DFT results

| compound | space group | system | theory | remark | result |
|---|---|---|---|---|---|
| CaBi4S7 | C2/m | - | r2SCAN+rVV10 | - | incompressibility 43 GPa |
| Ba-Ga-Al compound Ba$_{3}$Ga$_{2}$Al$_{3}$ | P6$_{3}$/mmc, no. 194 | - | r2SCAN | - | logarithmic moment ω$_{log}$ of the Eliashberg spectral function at the r2SCAN level 11.6 meV; λ$_{L}$ (clean limit, r2SCAN) 93 nm; intrinsic coherence length ξ$_{0}$ from r²SCAN 177 nm; relative spread of the superconducting gap Δ$_{k}$ across the Fermi surface in r2SCAN 22 %; r2SCAN-calculated λ × mean-squared phonon energy 160 meV² |
| Cu2InAlO4 | P-3m1 | - | PBEsol, with HSE06's band energies | - | acoustic scattering fraction of the p-type resistivity ρ$_{ac}$/ρ (nearest 5%) 5 %; hole transport relaxation time τ$_{h}$ 19 fs; c-axis hole mobility (tetragonal, trigonal or hexagonal crystal) 3 cm2/V·s; hole mobility μ$_{h}$ along the most favorable axis, calculated with full matrix elements 17 cm2/V·s; magnitude of the Seebeck coefficient at a hole concentration of 10¹⁸ cm⁻³ in that model 710 μV K⁻¹; hole density-of-states effective mass (HSE06 bands) 9.33 mₑ |
| spinel MgIn$_{2}$O$_{4}$ | Fd-3m, no. 227 | - | r2SCAN+rVV10 | - | V/N 12.7 Å3/atom |
| NiAs-type MgPo | - | - | r2SCAN | - | magnetization M 0.00 μB per atom |
| hafnium molybdenum germanide (HfMoGe) | Pnma, no. 62 | - | vdW-DF-cx | - | E$_{f}$ -0.59 eV per atom |
| Ca2N | R-3m | - | vdW-DF-cx | - | computed band gap 0.00 eV |
| ordered Mg$_{0.5}$Zn$_{0.5}$Se | Pmn2$_{1}$, no. 31 | - | r2SCAN+rVV10, harmonic | - | square root of the one-axis MSD of zinc atoms at 298 K calculated with the r²SCAN functional 0.119 angstrom |
| Mg5NiPt6 | Immm | - | r2SCAN | - | shear modulus of elasticity 66 GPa; Young's modulus E 172 GPa |
| thortveitite-type In$_{2}$Si$_{2}$O$_{7}$ | - | - | r2SCAN+rVV10 | - | shear modulus of elasticity 69 GPa; Young's modulus E 183 GPa |
| ordered HgSe$_{0.25}$S$_{0.75}$ | Pmn2$_{1}$, no. 31 | - | HSE06 | - | computed band gap 0.30 eV |
| manganese beryllium boride (Mn$_{2}$BeB$_{2}$) | Cmmm, no. 65 | (111) surface plane | r2SCAN | - | surface energy 2.20 J/m2 |
| iridium hafnium silicide (Ir$_{2}$HfSi) | Cmcm, no. 63 | - | r2SCAN | - | incompressibility 255 GPa |
| calcium copper sulfide (CaCu$_{3}$S$_{3}$) | R-3, no. 148 | - | r2SCAN | - | V/N 17.9 Å3/atom |
| In$_{2}$Ga$_{3}$As$_{3}$S$_{3}$ | Pmm2, no. 25 | - | DD-RSH-CAM with spin-orbit coupling | - | computed DD-RSH-CAM E$_{g}$(min. direct) − E$_{g}$(fundamental) 0.00 eV |
| Ag$_{2}$CuAsTe$_{4}$ | I-4, no. 82 | - | r2SCAN | only rough, in a semimetal | ω$_{p}$,mid/ω$_{p}$,max (principal values) 1 |
| erbium copper titanium oxide (Er$_{2}$Cu$_{9}$Ti$_{12}$O$_{36}$) | P-3, no. 147 | - | r2SCAN+U | - | V/N 10.2 Å3/atom |
| ordered ZnGe$_{0.5}$Si$_{0.5}$N$_{2}$ | P2$_{1}$, no. 4 | - | r2SCAN | - | ρ 5.53 g/cc; energy relative to competing phases 6 meV/atom; cohesive energy per atom 4.48 eV per atom |
| titanium niobium oxide (Ti$_{2}$NbO$_{6}$) | P-31m, no. 162 | - | r2SCAN, from the Fermi surface | - | average Drude plasma frequency 1.77 eV |
| silver tin selenide (AgSn$_{2}$Se$_{3}$) | Immm, no. 71 | - | r2SCAN+rVV10 | - | energy width of the hyperbolic regime 0.00 eV; C* (CIE L*C*h) 2; L* colour parameter 79; a* (redness/greenness) -2; b* (yellowness/blueness) 1; lowest plasma energy E$_{p}$ over electric-field directions 3.21 eV |
| barium zirconium oxide (Ba$_{3}$Zr$_{2}$O$_{7}$) | I4/mmm, no. 139 | - | a fit to the RPA's screening (on r2SCAN's bands) | - | screening parameter μ 1.38 Å⁻¹ |
| iridium oxide (IrO$_{2}$) | P4$_{2}$/mnm, no. 136 | (310) surface plane | r2SCAN | - | WF 5.81 eV |
| calcium scandium sulfide (CaSc$_{2}$S$_{4}$) | Pnma, no. 62 | - | DD-RSH-CAM | - | computed band gap 2.63 eV |
| La$_{3}$Ga$_{5}$SiO$_{14}$ | P3, no. 143 | - | a fit to the RPA's screening (on r2SCAN's bands) | - | screening parameter μ 1.42 Å⁻¹ |
| Fe-Pd compound FePd$_{8}$ | I4/mmm, no. 139 | (411) surface plane | r2SCAN | - | WF 4.87 eV |
| barium indium oxide (Ba$_{4}$In$_{2}$O) | I4$_{1}$/amd, no. 141 | - | r2SCAN | - | magnetization M 0.00 μB per atom |
| titanium palladium silicide (TiPdSi) | Pnma, no. 62 | - | r2SCAN | only rough, in a semimetal | ω$_{p}$,mid/ω$_{p}$,max (principal values) 0.92 |
| Fe4Ti2O9 | Cc | - | Meep, on r2SCAN+U with the gap of HSE06 | - | wire-grid polarizer extinction ratio at 365 nm 6.3 dB; transmittance of the wire-grid polariser at a wavelength of 365 nm 83 % |
| MgGaTi(PO$_{4}$)$_{3}$ | R3c, no. 161 | temperature: 300 | Boltzmann equation in PET-MAD, on a structure that the potential relaxed and DFT didn't | - | coherence fraction κ$_{C}$/κ$_{L}$ at 300 K (MLIP, BTE) 23.18 %; relative contribution of four-phonon processes to the scattering of heat-carrying modes at 300 K, from the Boltzmann transport equation with a machine-learned potential 11.4 %; mean free path above which phonons carry half of the heat at 300 K (Boltzmann transport, machine-learned potential) 33.7 nm; lattice contribution to the a-axis thermal conductivity at 300 K (MLFF + BTE) 3.16 W/m·K; κ$_{ph}$,b (300 K, MLIP + BTE) 3.16 W/m·K; c-axis lattice thermal conductivity at 300 K from the Boltzmann transport equation with a machine-learned potential 2.82 W/m·K |
| SrLaMgRuO6 | Pc | - | r2SCAN | - | E$_{f}$ -2.69 eV per atom |
| Pb2PtO6 | Pnnm | - | r2SCAN | - | V/N 13.9 Å3/atom |
| ordered In$_{0.25}$Ga$_{0.75}$Sb | P-43m, no. 215 | - | r2SCAN+rVV10 with the gap of HSE06, with independent particles | - | optical constant k of the film at 365 nm 1.81; index of refraction of the film at 365 nm 4.07 |